DFT results

Formula; Symmetry; Case; Method; Specific surface energy [J/m2]
Ba2PrOsO6(1 1 -1) surface; C2/m, monoclinic; -; r²SCAN; 1.06
Sc3AuO; I4/mcm; (110) surface; r²SCAN; 1.59
K5Bi2Sb2(0 0 1) surface; C2/m, monoclinic; -; r²SCAN; 0.24
CaAl2O4; Fd-3m; (100) surface, another cut; r²SCAN; 0.80
TiNb5(1 3 1) surface; Cmmm, orthorhombic; -; r²SCAN; 2.16
Mn8Co; I4/mmm; (100) surface; r²SCAN; 1.55
NaYMo2O8 (sodium yttrium molybdate); I-4, tetragonal; (1 1 2) surface; r2SCAN+rVV10; 0.78
YCu4In(1 0 0) surface; F-43m, cubic; -; r²SCAN; 1.58